DFT results

At the PET-OMat-S+D3(BJ) (machine-learned potential) level, ZnN₂O₆ in #205 (uniaxial strain ε = -2.4% along [110]) shows a total energy per atom referenced to zero strain of 0.739 meV per atom and a uniaxial stress (tension positive) of -0.874 GPa.
According to PET-OMAD-S (machine-learned potential), ordered Sn₀.₆Si₀.₄ in #160 (uniaxially strained by +1.6% along [112̄0], zero transverse strain) has a total energy per atom referenced to zero strain of 1.962 meV per atom and a uniaxial stress (tension positive) of 1.362 GPa.
According to PET-MAD-S 1.6 (machine-learned potential), Bi₂InS₄I in #12 (biaxially strained by +3% in the (001) plane) has a total energy per atom referenced to zero strain of 11.28 meV per atom and an average in-plane stress (tensile positive) of 2.145 GPa.
At the PET-OMAD-S (machine-learned potential) level, Ru₂AgCu₄ in #160 (biaxially strained by +1.5% in the (0001) plane) shows a total energy per atom referenced to zero strain of 6.681 meV per atom and an average in-plane stress (tensile positive) of 5.323 GPa.
According to PET-OMAD-S (machine-learned potential), RhPdAs in #189 (uniaxial strain ε = -1% along [0001]) has a total energy per atom referenced to zero strain of 0.456 meV per atom and a uniaxial stress (tension positive) of -0.986 GPa.
At the PET-MAD-S 1.6 (machine-learned potential) level, Lu₂Cr₂C₃ in #12 (biaxially strained by +0.8% in the (100) plane) shows a total energy per atom referenced to zero strain of 0.910 meV per atom and an average in-plane stress (tensile positive) of 1.347 GPa.
According to PET-OMAD-S (machine-learned potential), MoRh₈ in #139 (biaxially strained by -3% in the (001) plane, cell otherwise fixed) has a total energy per atom referenced to zero strain of 53.55 meV per atom and an average in-plane stress (tensile positive) of -23.25 GPa.
At the SevenNet-l3i5 (machine-learned potential) level, rock-salt YSe in #225 (uniaxially strained by +1.6% along [001], zero transverse strain) shows a total energy per atom referenced to zero strain of 3.194 meV per atom and a uniaxial stress (tension positive) of 2.570 GPa.
At the r²SCAN level, Sr₂MgPd₄Sb₃ in #115 (biaxially strained by +2.4% in the (100) plane) (remark: doubtful) shows a total energy per atom referenced to zero strain of 11.58 meV per atom.
At the GGA-PBEsol level, SrSc₂S₃O in #36 (biaxially strained by +1.5% in the (001) plane) shows a total energy per atom referenced to zero strain of 3.064 meV per atom and an average in-plane stress (tensile positive) of 1.778 GPa.
At the r²SCAN level, CsCuF₆ in #148 (biaxially strained by +0.5% in the (101̄0) plane) shows a total energy per atom referenced to zero strain of 0.086 meV per atom and an average in-plane stress (tensile positive) of 0.199 GPa.
According to PET-OMat-S (machine-learned potential), Gd₃S₂F₄ in #139 (uniaxial strain ε = +1.5% along [001]) has a total energy per atom referenced to zero strain of 1.335 meV per atom and a uniaxial stress (tension positive) of 1.667 GPa.